HSE06 run on CoCuO3 in R-3, Rh substituting for Co, 1 in 8 (remark: doubtful: the cells may be in different spin or electronic states, so their differences needn't come from the stated change) finished: net magnetic moment of the simulation cell (spin only) = 16 μB
r2SCAN run on BiInO₃ (bismuth indate) in Pnma, Ge_Bi defect, 1 in 8 finished: net magnetic moment of the simulation cell (spin only) = 1 μB, maximum site-projected spin moment = 0.166 μB
r2SCAN+D3(BJ)-ATM run on InAl3N4 in Amm2, neutral N vacancy (next to 3 Al and 1 In), 32-atom cell finished: net magnetic moment of the simulation cell (spin only) = 1 μB, maximum site-projected spin moment = 0.052 μB
r2SCAN+D3(BJ) run on YScGa2N4 in P2/m, neutral N vacancy (next to 3 Ga, 1 Sc and 2 Y), 32-atom cell finished: net magnetic moment of the simulation cell (spin only) = 1 μB, maximum site-projected spin moment = 0.109 μB